Computed values

Compound  Case  Method  Remark  Result
TiN(111) terminated by a full O overlayer where the next N plane would sit, with one H per three O  reaction O-H* + AlMe2(OiPr) → O-AlMe(OiPr)* + CH4 (AlMe2(OiPr) = isopropoxodimethylaluminium), A = 0.93 nm², P = 10 Pa  transition-state theory on optB88-vdW//r2SCAN+rVV10  r2SCAN+rVV10 missed its lab check on sticking probabilities  log10(net TOF / s⁻¹) at 150 °C, without competing reactions 4.4; log10(net TOF / s⁻¹) at 250 °C, without competing reactions 4.3; log10(net TOF / s⁻¹) at 350 °C, without competing reactions 4.3; log10(net TOF / s⁻¹) at 450 °C, without competing reactions 4.3
amorphous SiO2 surface bearing 4.1 OH groups per nm²  reaction OH* + phenol → OPh* + H2O, A = 1.45 nm², P = 10 Pa  transition-state theory on ωB97M-V//r2SCAN+rVV10  r2SCAN+rVV10 missed its lab check on sticking probabilities; one patch of a glass that a learned potential made; the adsorbed and transition states count from slightly different forms of the surface; the slab has a lower form  log10(net TOF / s⁻¹) at 150 °C, without competing reactions -5.4; log10(net TOF / s⁻¹) at 250 °C, without competing reactions -4.5; log10(net TOF / s⁻¹) at 350 °C, without competing reactions -3.9; log10(net TOF / s⁻¹) at 450 °C, without competing reactions -3.4
bare molybdenum(110)  reaction Hf(NMe2)4 → C8H23HfN4* + H* (by C-H scission; Hf(NMe2)4 = tetrakis(dimethylamido)hafnium) at a full inhibitor layer of aniline (bound by aniline → C6H6N* + ½ H2; 2.6 per nm²), A = 1.54 nm², P = 10 Pa  transition-state theory on rev-vdW-DF2//r2SCAN+rVV10  not checked against measurements; a product has no bond to the surface, and might desorb; assumes that the H is carried off; with estimated vibrations  log10(net TOF / s⁻¹) at 150 °C, without competing reactions -15.7; log10(net TOF / s⁻¹) at 250 °C, without competing reactions -13.9; log10(net TOF / s⁻¹) at 350 °C, without competing reactions -12.6
bare W(110)  reaction MoF6 → MoF5* + F* at a full inhibitor layer of acetic acid (bound by AcOH → C2H3O2* + ½ H2; 7.4 per nm²), 1.48 nm² cell, gas at 10 Pa  transition-state theory on optB88-vdW//r2SCAN+rVV10  not checked against measurements; a higher saddle may lie on the way; each molecule is taken to wait as the bound ion; the adsorbed precursor is ionized, so this holds only at about one per cell; the inhibitors move aside, over an unknown barrier; with estimated vibrations  log10(net TOF / s⁻¹) at 250 °C, without competing reactions -25.5; log10(net TOF / s⁻¹) at 400 °C, without competing reactions -17.4; log10(net TOF / s⁻¹) at 550 °C, without competing reactions -13.9
a-Si3N4 with an areal density of 4.3 per nm² for NH2 and 4.3 per nm² for NH  reaction N-[C4H8O]* + Hf(MeCp)2Me(OMe) → N-Hf(MeCp)2(OMe)* + [C4H8O]Me* (Hf(MeCp)2Me(OMe) = methoxo(methyl)bis(methylcyclopentadienyl)hafnium) at a full inhibitor layer of butanal (bound by butanal → C4H8O*; 0.9 per nm²), A = 1.16 nm², P = 10 Pa  transition-state theory on ωB97M-V//r2SCAN+rVV10  not checked against measurements; a structure isn't fully relaxed; from a constrained structure, not a true saddle; its edge-sharing tetrahedra may be unusually reactive; one patch of a glass that a learned potential made; the final products' energy is unknown; the slab has a lower form; with estimated vibrations  log10(net TOF / s⁻¹) at 150 °C, without competing reactions -47.4; log10(net TOF / s⁻¹) at 250 °C, without competing reactions -39.1; log10(net TOF / s⁻¹) at 350 °C, without competing reactions -33.6
amorphous HfO2 surface bearing 6.7 OH groups per nm²  reaction O-H* + SiMe3(NMe2) → O-SiMe3* + HNMe2 (SiMe3(NMe2) = (dimethylamino)trimethylsilane), A = 1.19 nm², P = 10 Pa  transition-state theory on ωB97M-V//r2SCAN+rVV10  r2SCAN+rVV10 missed its lab check on sticking probabilities; one patch of a glass that a learned potential made; other bonds change too  log10(net TOF / s⁻¹) at 150 °C, without competing reactions -1.0; log10(net TOF / s⁻¹) at 250 °C, without competing reactions -1.4; log10(net TOF / s⁻¹) at 350 °C, without competing reactions -1.8; log10(net TOF / s⁻¹) at 450 °C, without competing reactions -2.0
amorphous Al2O3 with 7.2 OH per nm²  reaction OctSH → C8H17S* + H* (by S-H scission; OctSH = 1-octanethiol), 2.22 nm² cell, gas at 10 Pa  transition-state theory on ωB97M-V//r2SCAN+rVV10  r2SCAN+rVV10 missed its lab check on sticking probabilities; one patch of a glass that a learned potential made; the product can fall back, so it assumes a further step that takes 1 s; the slab has a lower form; with estimated vibrations  log10(net TOF / s⁻¹) at 150 °C, without competing reactions -8.3; log10(net TOF / s⁻¹) at 250 °C, without competing reactions -9.6; log10(net TOF / s⁻¹) at 350 °C, without competing reactions -10.7; log10(net TOF / s⁻¹) at 450 °C, without competing reactions -11.5
bare ruthenium(0001)  reaction Hf(OiPr)4 → C12H27HfO4* + H* (by C-H scission; Hf(OiPr)4 = tetraisopropoxohafnium) at a full inhibitor layer of aniline (bound by aniline → C6H6N* + ½ H2; 1.9 per nm²), less one molecule per cell,, A = 1.57 nm², P = 10 Pa  transition-state theory on rev-vdW-DF2//r2SCAN+rVV10  not checked against measurements; assumes that the H is carried off; with estimated vibrations  log10(net TOF / s⁻¹) at 150 °C, without competing reactions 3.2; log10(net TOF / s⁻¹) at 250 °C, without competing reactions 4.0; log10(net TOF / s⁻¹) at 350 °C, without competing reactions 4.0
Cu2O(100) with bridging OH at an areal density of 5.6/nm², standing in for copper's native oxide  reaction C6H6N* + H2O → aniline + OH* at a full inhibitor layer of aniline (bound by aniline + OH* → C6H6N* + H2O; 4.2 per nm²), A = 1.43 nm², P = 10 Pa  transition-state theory on rev-vdW-DF2//r2SCAN+rVV10  r2SCAN+rVV10 missed its lab check on layers' densities and losses; a higher saddle may lie on the way; an unconfirmed saddle; the top comes before the co-reactant splits; with estimated vibrations  log10(net TOF / s⁻¹) at 150 °C, without competing reactions -8.8; log10(net TOF / s⁻¹) at 250 °C, without competing reactions -6.6; log10(net TOF / s⁻¹) at 350 °C, without competing reactions -5.2; log10(net TOF / s⁻¹) at 450 °C, without competing reactions -4.2
bare copper(111)  reaction Hf(OiPr)4 → Hf(OiPr)3* + OiPr* (Hf(OiPr)4 = tetraisopropoxohafnium) at a full inhibitor layer of aniline (bound by aniline → C6H6N* + ½ H2; 5.4 per nm²), less one molecule per cell,, A = 1.48 nm², P = 10 Pa  transition-state theory on optB88-vdW//r2SCAN+rVV10  not checked against measurements; from a constrained structure, not a true saddle; the final products' energy is unknown; with estimated vibrations  log10(net TOF / s⁻¹) at 150 °C, without competing reactions -30.5; log10(net TOF / s⁻¹) at 250 °C, without competing reactions -25.5; log10(net TOF / s⁻¹) at 350 °C, without competing reactions -22.0